1. monoclinic HfO2 (space group P21/c), W on Hf's site next to a vacancy of O, on the O site with 3 Hf neighbours at a mean 2.08 Å, net spin 2 μB at charge +2 and 1 μB at charge +1, in a metastable form at charge +2 and +1: DD-r2SCAN (remark: such values missed their lab check) 0 K emission peak width (FWHM) for capture of a CBM electron by the +2 charge state 0.47 eV